Simulation summary

* amorphous O-Ga (40 at.% Ga, balance O), Au atom occupying a Ga site, avg. over sites: HSE06 hybrid DFT (remark: this method missed its lab check; a learned potential made the glass; often inside a band) vertical trap level above the valence band edge for q = 0 → +1 -0.05 eV, energy separation from the vertical 0 → +1 level up to the conduction band edge 3.79 eV, vertical trap level above the valence band edge for q = 0 → -1 4.30 eV, energy separation from the vertical 0 → -1 level up to the conduction band edge -0.55 eV, vertical trap level above the valence band edge for q = -1 → -2 4.26 eV, energy separation from the vertical -1 → -2 level up to the conduction band edge -0.51 eV
* amorphous SiN (atomic ratio Si:N = 42.9:57.1), Pt atom occupying a Si site, avg. over sites: HSE06 hybrid DFT (remark: this method missed its lab check in oxides; a learned potential made the glass) vertical trap level above the valence band edge for q = -3 → -2 1.95 eV, energy separation from the vertical -3 → -2 level up to the conduction band edge 2.25 eV
* amorphous O-La (40 at.% La, balance O), Sc atom occupying a La site, avg. over sites: HSE06 hybrid DFT (remark: this method missed its lab check; a learned potential made the glass; only 1 of 6 sites gave a value) vertical trap level above the valence band edge for q = 0 → +1 -0.14 eV, energy separation from the vertical 0 → +1 level up to the conduction band edge 4.77 eV, vertical trap level above the valence band edge for q = -1 → 0 2.89 eV, energy separation from the vertical -1 → 0 level up to the conduction band edge 1.81 eV
* amorphous HfO2, Sr on Hf's site, mean over sites: HSE06 hybrid DFT (remark: this method missed its lab check; a learned potential made the glass; only 1 of 6 sites gave a value) vertical trap level above the valence band edge for q = -2 → -1 0.19 eV, energy separation from the vertical -2 → -1 level up to the conduction band edge 5.44 eV
* amorphous HfSiO4, interstitial Pt, mean over sites: HSE06 hybrid DFT (remark: this method missed its lab check; a learned potential made the glass; often inside a band) vertical trap level above the valence band edge for q = +2 → +3 -0.71 eV, energy separation from the vertical +2 → +3 level up to the conduction band edge 6.66 eV
* amorphous O-Hf-Si-N (18.2 at.% Hf, 18.2 at.% Si and 18.2 at.% N, balance O), O vacancy defect, avg. over sites: HSE06 hybrid DFT (remark: this method missed its lab check in oxides; a learned potential made the glass) vertical trap level above the valence band edge for q = +1 → +2 0.93 eV, energy separation from the vertical +1 → +2 level up to the conduction band edge 3.46 eV, vertical trap level above the valence band edge for q = +1 → 0 3.75 eV, energy separation from the vertical +1 → 0 level up to the conduction band edge 0.68 eV, vertical trap level above the valence band edge for q = 0 → +1 0.51 eV, energy separation from the vertical 0 → +1 level up to the conduction band edge 3.84 eV
* amorphous O-La-Al (20 at.% La and 20 at.% Al, balance O), Fe atom occupying an Al site, avg. over sites: HSE06 hybrid DFT (remark: this method missed its lab check; a learned potential made the glass) vertical trap level above the valence band edge for q = +1 → 0 2.37 eV, energy separation from the vertical +1 → 0 level up to the conduction band edge 2.90 eV, vertical trap level above the valence band edge for q = 0 → -1 4.67 eV, energy separation from the vertical 0 → -1 level up to the conduction band edge 0.60 eV, vertical trap level above the valence band edge for q = -1 → 0 1.80 eV, energy separation from the vertical -1 → 0 level up to the conduction band edge 3.47 eV
* amorphous Si4O5N2, W on Si's site, mean over sites: HSE06 hybrid DFT (remark: this method missed its lab check in oxides; a learned potential made the glass; HSE06 spreads holes too much in silica) vertical trap level above the valence band edge for q = +2 → +1 1.77 eV, energy separation from the vertical +2 → +1 level up to the conduction band edge 3.69 eV, vertical trap level above the valence band edge for q = +1 → 0 3.31 eV, energy separation from the vertical +1 → 0 level up to the conduction band edge 2.15 eV, vertical trap level above the valence band edge for q = 0 → +1 1.22 eV, energy separation from the vertical 0 → +1 level up to the conduction band edge 4.24 eV